compound, symmetry, system, method, remark, highest-frequency Γ mode without LO–TO splitting [cm-1]
V2Ni, "Fm-3m, cubic", pressure: 3 GPa, MEAM (force field), without LO-TO splitting, 310
luzonite-type In0.25Ga0.75As, -, -, PET-MAD-S 1.6 (machine-learned potential), without LO-TO splitting, 246
ordered Na0.5Li0.5Br, "P4/mmm, tetragonal", same cell size and shape as NaLiCl2, DFT-LDA, without LO-TO splitting, 291
OsTeSe, "Pmn21, orthorhombic", -, GGA-PBEsol, without LO-TO splitting, 267